Simulation summary

Calculations on Pb(BF<sub>4</sub>)<sub>2</sub> (C2/m) with DFT-HSE06 yield a calculated band gap E<sub>g</sub> of 7.56 eV.